DFT results

MoRe3 in Pmm2 by PBEsol -> formation energy 0.1 eV per atom
NbZr₂Ta₅Si₄ (niobium zirconium tantalum silicide) in Cmm2, orthorhombic by revTPSS (remark: doubtful: it includes the strain energy of another functional's geometry) -> formation energy -0.7 eV per atom
MnFeTi4O8 in F-43m, -1% biaxial strain in the (001) plane by SevenNet-0 (machine-learned potential) -> elastic strain energy 0.726 meV atom⁻¹, mean in-plane stress σ_∥ (positive = tensile) -1.050 GPa
Cd-Pb-Bi compound CdPbBi₂ in P4̄m2, tetragonal by LDA -> crystal density 10.84 g/cc, mean nearest-neighbour (NN) spacing 3.165 Å, unit-cell parameter a 4.831 Å, unit-cell parameter c 4.840 Å, mean Pb-site bond distance (CN = 8) 3.290 Å